First-principles data

formula	symmetry	method	remark	result
Ba3N2	R-3c	GGA-PBEsol	-	volume 25.4 Å3/atom
Pd2Y2Ge	Immm	GGA-PBEsol	-	isotropic aggregate VP 4.451 km s⁻¹; shear sound speed (polycrystalline) 2.040 km s⁻¹; elastic-constant Debye temperature TD 252.3 K
Ag2CuCoCa4N2	I4/mmm	vdW-DF-cx	doubtful: it includes the strain energy of another functional's geometry	formation enthalpy -0.58 eV atom⁻¹
Hf3S4Te2	P3m1	rVV10	-	K0 34 GPa